crystal; symmetry; system; functional; remark; result; experimental value
Hg3Mg3Se4S2; #8; -; HSE06@PBE; -; calculated band gap Eg 1.30 eV; -
c-Si(001) surface; -; film thickness: 8.2 Å, termination: H; PBEsol; -; valence band maximum below the vacuum level 5.13 eV; -
Ge3Sn3N8; Pm; -; PBEsol+D3; doubtful; orientationally averaged effective hole mass (harmonic average) 0.985 mₑ; -
AgAu7; #225; copper at the gold position (next to 2 Ag and 10 Au), sublattice concentration 1/28; PET-MAD-S 1.6 (machine-learned potential); -; substitution energy 0.09 eV; -
1T-SnSe2; P-3m1; sheet, 4 layers; PBE+D3; -; electron effective mass 0.34 mₑ; -
VMo2GeSi5(010) surface; #8; d_slab = 9.0 Å; PBEsol; -; "mean NN distance 2.538 Å; film thickness measured between the outermost atomic centers 7.095 Å; smallest interatomic separation 2.499 Å"; -
HfGeO4; #65; -; PBE; -; electron effective mass 0.32 mₑ; -
hcp Al; #194; neutral monovacancy, 48-atom host supercell; LDA; doubtful; D(E) averaged from about 0.4 eV below to about 0.4 eV above EF 0.430 states/eV per atom; -
monteponite (CdO); -; (001) facet, d_slab = 18.8 Å; PET-OMAD-S (machine-learned potential); -; specific surface energy 0.63 J/m2; CdO (Fm-3m): mean surface energy = 0.5 J/m² (rough surface enthalpy from heat of dissolution of powder, heat of solution calorimetry)
YCu2(100) surface; #74; d_slab = 8.5 Å; r2SCAN; -; work function φ 3.67 eV; -
Ba2NbTiO6; P4/mmm; neutral O vacancy (next to 2 Nb), 30-atom cell, from the pure elements; MACE-MPA-0 (machine-learned potential); -; E_f 6.06 eV; -
Bi3Sb3Se4Te5; #8; -; PBE+D3(BJ); doubtful: the gap is so narrow that the bands may be crossed or inverted; calculated band gap Eg 0.10 eV; -
Ti2N2ClBr; #25; sulfur at the bromine position, sublattice concentration 1/4; LDA; doubtful; "net magnetic moment of the simulation cell (spin only) 0.500 μ_B; highest spin magnetic moment among all atomic sites 0.312 μ_B"; -
Mg2SnSiO6; #146; boron at the silicon position, sublattice concentration 1/4; PBE; -; "net magnetic moment of the simulation cell (spin only) 1 μ_B; highest spin magnetic moment among all atomic sites 0.206 μ_B"; -
columbite TiO2(010) surface; -; d_slab = 8.4 Å; r2SCAN; -; "mean NN distance 1.843 Å; film thickness measured between the outermost atomic centers 7.070 Å; smallest interatomic separation 1.804 Å"; -
MoSTe; -; 2D slab; PBE; -; calculated band gap Eg 1.39 eV; -